DFT results

Tb3NiSi2 (Pnma); r2SCAN meta-GGA; average partial charge on terbium by Bader partitioning 1.42 e; average partial charge on nickel by Bader partitioning -0.99 e; average partial charge on silicon by Bader partitioning -1.64 e
K2PdH6 (Fm-3m); r2SCAN meta-GGA; average partial charge on potassium by Bader partitioning 0.83 e; average partial charge on palladium by Bader partitioning 0.17 e; average partial charge on hydrogen by Bader partitioning -0.31 e
tetragonal Zr3Zn2In (P4/mmm); r2SCAN meta-GGA; average partial charge on zirconium by Bader partitioning 0.99 e; average partial charge on zinc by Bader partitioning -1.06 e; average partial charge on indium by Bader partitioning -0.86 e
Mg7Rh2Sn2 (Immm); r2SCAN meta-GGA; average partial charge on magnesium by Bader partitioning 1.45 e; average partial charge on rhodium by Bader partitioning -3.52 e; average partial charge on tin by Bader partitioning -1.57 e
Ba2MnAs2 (Ibam); r²SCAN+rVV10; average partial charge on barium by Bader partitioning 1.29 e; average partial charge on manganese by Bader partitioning 0.74 e; average partial charge on arsenic by Bader partitioning -1.66 e
rhombohedral CoSbS2 (R-3m); r2SCAN meta-GGA; average partial charge on cobalt by Bader partitioning 0.80 e; average partial charge on antimony by Bader partitioning 0.43 e; average partial charge on sulfur by Bader partitioning -0.62 e
tetragonal SrMg4Sn3 (P4/mmm); r2SCAN meta-GGA; average partial charge on strontium by Bader partitioning 1.43 e; average partial charge on magnesium by Bader partitioning 1.49 e; average partial charge on tin by Bader partitioning -2.46 e
hexagonal LaSc2Ni9 (P63/mmc); r2SCAN meta-GGA; average partial charge on lanthanum by Bader partitioning 1.35 e; average partial charge on scandium by Bader partitioning 1.54 e; average partial charge on nickel by Bader partitioning -0.49 e